First-principles data

formula & case & theory & remark & result \\
\hline
CH$_3$CH(CH$_3$)NCH$_2$(ads) on NiAl(100) with Al termination & - & rev-vdW-DF2 & - & shortest C–Al bond length between adsorbate and surface 2.07 Å; shortest N–Al bond length between adsorbate and surface 1.97 Å; d$_{max}$(C-N) within the adsorbate 1.51 Å; C–C bond length in the adsorbate 1.53 Å \\
adsorbed CH$_3$ on Al-terminated Al$_3$Ta(110) carrying 9.3 pre-adsorbed C per nm² & periodic surface cell of 1.4 square nanometres & rev-vdW-DF2 & the surface itself rearranges; the layer rearranges into a lower form than its reference; the layer has a lower arrangement that the search missed; the search may have missed a lower arrangement of the layer; may include a further rebuilding of the surface & shortest C–Al bond length between adsorbate and surface 1.99 Å; d$_{max}$(C-H) within the adsorbate 1.11 Å \\
GaMe3 adsorbed on AlN(0001), with three F for every four top Al atoms & coverage 1.00 per nm², intact & r2SCAN+rVV10 & the slab has an unscreened polarization field; at best metastable, as a reacted form is lower in r2SCAN+rVV10; a bond of the surface opens & shortest bond from adsorbate C to surface Al 2.08 Å; shortest bond from adsorbate Ga to surface F 1.97 Å; largest change in d(Ga–C) from the free to the adsorbed molecule 0.136 Å; largest change in d(C–H) from the free to the adsorbed molecule 0.019 Å \\